Calculated properties

wurtzite Al0.67Sc0.33N(0001) film sandwiched between two Pt(111) electrodes under short-circuit boundary conditions, 8 cation planes thick, ordered alloy with zigzag chains of the rarer cation, fcc Pt strained to fit the film, abrupt single-domain model, with Ru in place of the metal of the electrode's first plane at its top interface, at the bottom electrode by PBEsol with a finer k-mesh on r²SCAN+rVV10 geometries (remark: the same calculation in r2SCAN+rVV10 missed its lab check; an electrode reconstructed; includes any change in the interface's bonding) => electron barrier change ΔΦ_n upon polarization switching (away from the electrode minus toward it) -0.39 eV
wurtzite Al0.86Sc0.14N(0001) film sandwiched between two Ir(111) electrodes under short-circuit boundary conditions, t_FE = 8 cation layers, ordered alloy (minority-cation zigzag chains), Ir (fcc) strained to the FE, abrupt interfaces, single domain by TASK on r²SCAN+rVV10 geometries (remark: the same calculation in r2SCAN+rVV10 missed its lab check; includes any change in the interface's bonding) => electron barrier change ΔΦ_n upon polarization switching (away from the electrode minus toward it) -0.31 eV
polar o-phase (Pca21) ZrO2 (001) layer between two grounded Si-terminated CoSi2 (001) contacts, 8 cation layers, fluorite (C1) CoSi2 pseudomorphic to the film, single ferroelectric domain, abrupt junctions, P relative to centrosymmetric cubic fluorite by PBEsol on r²SCAN+rVV10 geometries (remark: the same calculation in r2SCAN+rVV10 missed its lab check; includes any change in the interface's bonding) => electron barrier change ΔΦ_n upon polarization switching (away from the electrode minus toward it) -0.07 eV
ferroelectric Pca2_1 HfO2(111) film sandwiched between Ru(0001) electrodes under short-circuit conditions, 6 cation planes thick, hcp Ru strained to fit the film, abrupt single-domain model, polarization counted from cubic fluorite, with 1/2 N added for each outermost cation at its top interface, at the bottom electrode by PBEsol on r²SCAN+rVV10 geometries (remark: the same calculation in r2SCAN+rVV10 missed its lab check; includes any change in the interface's bonding) => electron barrier change ΔΦ_n upon polarization switching (away from the electrode minus toward it) -0.13 eV
wurtzite Al0.67Sc0.33N(0001) film sandwiched between two W(110) electrodes under short-circuit boundary conditions, 8 cation planes thick, ordered alloy with zigzag chains of the rarer cation, bcc W strained to fit the film, abrupt single-domain model, with 1 N added for each outermost cation at its top interface, at the bottom electrode by RPBE on r²SCAN+rVV10 geometries (remark: the same calculation in r2SCAN+rVV10 missed its lab check; an electrode reconstructed; includes any change in the interface's bonding) => electron barrier change ΔΦ_n upon polarization switching (away from the electrode minus toward it) -0.28 eV
ferroelectric Pca2_1 ZrO2(001) film sandwiched between Ta(110) electrodes under short-circuit conditions, 8 cation layers thick, bcc Ta strained to match the film, single domain with abrupt interfaces, polarization relative to cubic fluorite by LDA on r²SCAN+rVV10 geometries (remark: the same calculation in r2SCAN+rVV10 missed its lab check; includes any change in the interface's bonding) => electron barrier change ΔΦ_n upon polarization switching (away from the electrode minus toward it) -0.42 eV
a shorted capacitor of polar (Pca21) ZrO2 (001) between W(110) electrodes, 8 cation planes thick, bcc W strained to fit the film, abrupt single-domain model, polarization counted from cubic fluorite, with 1/2 O added for each outermost cation at its top interface, at the top electrode by TASK on r²SCAN+rVV10 geometries (remark: the same calculation in r2SCAN+rVV10 missed its lab check; includes any change in the interface's bonding) => electron barrier change ΔΦ_n upon polarization switching (away from the electrode minus toward it) 0.27 eV
short-circuited ZrB2(0001)/Pca2_1-Hf0.5Zr0.5O2(001)/ZrB2(0001) heterostructure with each electrode terminated by its B plane, 8 cation layers thick, ordered alloy, AlB2-type ZrB2 strained to match the film, abrupt interfaces, single domain, polarization relative to cubic fluorite by TASK on r²SCAN+rVV10 geometries (remark: the same calculation in r2SCAN+rVV10 missed its lab check; includes any change in the interface's bonding) => electron barrier change ΔΦ_n upon polarization switching (away from the electrode minus toward it) -0.86 eV